Q: What does r2SCAN on PBEsol geometries give for randomly placed Zn atoms on W sites in W [Im-3m] (6.0 per 100 lattice sites)?
A: The N(E$_F$) is 0.42 states/(eV atom).

Q: What does rev-vdW-DF2 give for COOH/Ru(10$\bar{1}$5) precovered with dmpd at a density of 1.2 nm⁻² (1.69 nm² cell, dmpd: 2,4-dimethylpentadienyl)?
A: The closest O(ads)–Ru(surf) contact is 2.14 Å, the closest C(ads)–Ru(surf) contact is 2.02 Å, the longest O–C bond in the adsorbed species is 1.35 Å and the adsorbate O–H bond length is 0.98 Å.

Task: estimate the LAK on r2SCAN geometries result for an In atom (bonded to 5 O; 3.02 Å from the defect) at interstitial H (charge -1; as a hydroxyl; nearest metals In at 2.5 Å, Zn at 2.5 Å, In at 2.6 Å, In at 2.7 Å and In at 3.0 Å) in amorphous InZnO_x (In/Zn = 2/1) (remark: such values missed their lab check, which had only other elements; a learned potential made the glass; it may ionize in a larger cell; metals trap two of the electrons, and in HSE06 such forms are almost never as stable as charge +1).
Answer: ¹¹⁵In quadrupolar coupling constant C_Q 102 MHz

Q: What does DD-PBE0 on HSE06 geometries give for a defect pair of the F interstitial and Ti incorporated on the Zr sublattice in monoclinic ZrO$_2$ [P2$_1$/c, no. 14] (charge -2, spin 1/2, about C1 symmetry, nucleus: Zr with 7 O at 2.08 to 2.25 Å, 3.39 Å from the atom with the most spin) (remark: hardly checked against measurements for such a metal; the isotropic part is numerically unsure by about 3 MHz; the isotropic part lacks core polarization)?
A: The a$_{iso}$(⁹¹Zr) is -4.23 MHz.

Task: estimate the r2SCAN-D4/SMD//B3LYP-D4 with no outer waters result for the aqueous conversion of [Hf(C4H5NO4)(OH)2(H2O)3] (dodecahedral, singlet, ligand bound by 1 amine N and 2 carboxyl O) to [Hf(C4H5NO4)(OH)2(H2O)2] (pentagonal bipyramidal, singlet, ligand bound by 1 amine N and 2 carboxyl O) (balanced by liquid water; ligand, in any protonation state: iminodiacetate) (remark: not checked against measurements).
Answer: ΔG° at 25 °C -19.7 kJ mol⁻¹

Task: estimate the r2SCAN on r2SCAN+rVV10 geometries result for the adsorbed product of the step SiMe3* → SiMe2* + Me* (earlier: SiMe3(NMe2) dissociates at its bond to NMe2) on clean Pt(111) (coverage 0.94 per nm²) (remark: the program warned about the relaxation's electronic state; the product may have lower forms).
Answer: work function Φ of the adsorbate/substrate system 4.28 eV

Q: What does r2SCAN+rVV10 give for c-CeO$_2$(111) (fluorite, Fm-3m, free-standing slab, 6 cation layers) (1×2 cell, bare) (remark: not checked against measurements; the k-mesh can miss a band edge)?
A: The mean IE of the two faces is 6.62 eV, the electron affinity referenced to the mean vacuum level of the two surfaces is 4.48 eV and the theoretical band gap E$_g$ (counting any surface states) is 2.13 eV.

Q: What does DFT-r2SCAN give for cleavage along the (111) plane of Cu$_3$Pd intermetallic [Pm$\bar{3}$m, no. 221] (L12 structure, cut between atomic planes 2.12 Å apart, with Cu and Pd outermost on both sides)?
A: The tensile stress across the cleavage plane when rigidly opened by 1.4 Å is 10.1 GPa, the tensile stress across the cleavage plane when rigidly opened by 1.9 Å is 5.46 GPa, the tensile stress across the cleavage plane when rigidly opened by 2.6 Å is 2.18 GPa and the tensile stress across the cleavage plane when rigidly opened by 3.6 Å is 0.54 GPa.

Q: What does DFT-HSE06 give for Pb on Hf's site in monoclinic HfO2 [P21/c] (charge -1, spin 1/2, about C1 symmetry, nucleus: Hf with 7 O at 1.99 to 2.25 Å, 3.93 Å from the atom with the most spin) (remark: this charge is never the stable one; the isotropic part lacks core polarization)?
A: The ¹⁷⁷Hf isotropic hyperfine parameter a$_{iso}$ is 6.02 MHz and the axial part (A∥ − A$_{iso}$)/2 of the ¹⁷⁷Hf hyperfine tensor is 0.85 MHz.

Q: What does HSE06 ΔSCF on r2SCAN+rVV10 geometries give for a Si atom (in a molecule with no bond to the surface; bonded to 3 O and C) of intact adsorbed (3-aminopropyl)triethoxysilane on α-Al$_2$O$_3$ (0001) (hydroxylated, bridging OH: 15.3 nm⁻²) (coverage 0.73 per nm²) (remark: not checked against measurements)?
A: The core-level Si 2p3/2 binding-energy shift (relative to Si bonded to 3 O and C in gaseous APTES) is -0.16 eV.

Q: What does optB88-vdW on rev-vdW-DF2 geometries give for an ordered monolayer of the thiol C18H38S (R-SH → RS* + ½ H2, R = octadecyl) on clean Re(0001) (5.08 molecules per nm², 1 per cell) (remark: this kind of calculation missed its lab check; such changes were mostly too negative; noisy by about 0.05 eV)?
A: The work-function modification Δϕ due to the coating is -1.72 eV.

Q: What does rev-vdW-DF2 give for an ordered monolayer of the carboxylic acid C12H24O3 (R-COOH → RCOO* + ½ H2, R = 11-hydroxyundecyl) on bare Ni(111) (4.81 molecules per nm², 1 per cell) (remark: not checked against measurements; uncertain by about 0.2 μB)?
A: The ΔM$_{spin}$ of the FM slab upon adsorption is 0.2 μB per molecule.

Task: estimate the harmonic transition-state theory on RPBE//rev-vdW-DF2 result for the surface reaction MoHF$_4$(ads) + H(ads) → MoF$_4$(ads) + H$_2$(ads) on Mo(110) (remark: only an estimate, as no saddle converged).
Answer: log10 of the forward rate constant in s⁻¹ at 200 °C, per site at unit coverages 7.3, log10 of the forward rate constant in s⁻¹ at 300 °C, per site at unit coverages 8.3, log10 of the forward rate constant in s⁻¹ at 400 °C, per site at unit coverages 9.0 and log10 of the reverse rate coefficient in s⁻¹ per surface site at 300 °C, for unit coverages of the reacting species 12.7

Task: estimate the rev-vdW-DF2 result for IrCl3(ads) on CH3-precovered Ir(111) with a CH3 areal density of 7.8 × 10^14 cm⁻² (simulation cell of 1.03 nm² in the surface plane).
Answer: net charge of the adsorbed species by Bader analysis -0.63 e, ΔWF on adsorption 0.56 eV and highest adsorbate normal-mode frequency (harmonic approximation) 349 cm-1

Q: What does DFT-HSE06 give for an O vacancy near the interface of SiO$_2$ on Si$_{0.75}$Ge$_{0.25}$(110) strained to Si (2.4 Å into the amorphous SiO2 from interface 1, at a site bonded to 2 Si, Fermi level at the VBM of Si0.75Ge0.25, against O2 molecules) (remark: one site in one model; not checked against measurements)?
A: The defect formation energy in charge state +1 is 8.08 eV and the defect formation energy in charge state 0 is 5.49 eV.

Q: What does optB88-vdW//rev-vdW-DF2 give for the decomposition of surface-bound TaI$_5$ to surface-bound TaI$_4$ and I on Al-terminated Al$_3$Ta(110) bearing an I precoverage of 5.7 per nm² (1.4 nm² cell) (remark: the same calculation in rev-vdW-DF2 missed its lab check on clean surfaces' barriers; the layer rearranges into a higher form than its reference, and a lower one may exist; any barrier to entering the layer is left out; no saddle was found on the path)?
A: The peak energy of the proposed reaction pathway with respect to the gaseous reactant is -0.30 eV.